DFT results

Crystal, Case, Theory, Remark, Result
"2H-MoTe2:W (P63/mmc, [W] = 5.4×10²⁰ cm⁻³, 4.17% of Mo sites)", "bulk layered crystal, periodic array of neutral dopants, at the undoped r2SCAN+rVV10 lattice, no spin-orbit coupling", LAK on r2SCAN+rVV10 geometries, not checked against measurements, "calculated undoped host band gap 0.942 eV; calculated doped-supercell band gap (filled to empty bands, sampled k-points) 0.946 eV"
In2O3 (Ia-3) with I on 1.04% of the O sites (4.8×10²⁰ cm⁻³), "periodic array of neutral dopants, at the undoped r2SCAN lattice, no spin-orbit coupling", r2SCAN, not checked against measurements, calculated undoped host band gap 1.647 eV